Si(111) covered by 1 ML H (one per top Si atom), etch step (*Si)SiH(OH)2 → *SiH + Si(OH)2(g) (Si(OH)2 leaving), 1.15 nm² cell / transition-state theory on rev-vdW-DF2//r²SCAN+rVV10 (remark: r2SCAN+rVV10 missed its lab check on barriers) / decimal logarithm of the rate constant for surmounting the barrier (s⁻¹) at T = 25 °C -20.2 / decimal logarithm of the rate constant for surmounting the barrier (s⁻¹) at T = 250 °C -6.0 / decimal logarithm of the rate constant for surmounting the barrier (s⁻¹) at T = 600 °C 1.6
silanol-terminated SiO$_{2}$(101) in the α-cristobalite structure, α$_{OH}$ = 4.9 OH/nm² (single silanols only), reaction O-Hf(NEtMe)(OH)2* + H2O → O-Hf(OH)3* + HNEtMe (co-reactant's ligand exchange; following O-H* + Hf(NEtMe)4 → O-Hf(NEtMe)3* + HNEtMe and then O-Hf(NEtMe)3* + H2O → O-Hf(NEtMe)2(OH)* + HNEtMe and then O-Hf(NEtMe)2(OH)* + H2O → O-Hf(NEtMe)(OH)2* + HNEtMe; the grafted Hf is bonded to one O and one OH of the surface), 1.63 nm² cell / transition-state theory on r²SCAN+rVV10 (remark: this method missed its lab check on barriers) / log k (base 10, s⁻¹) referenced to the adsorbed state, T = 100 °C 11.1 / log k (base 10, s⁻¹) referenced to the adsorbed state, T = 200 °C 11.3 / log k (base 10, s⁻¹) referenced to the adsorbed state, T = 300 °C 11.4 / log k (base 10, s⁻¹) referenced to the adsorbed state, T = 400 °C 11.5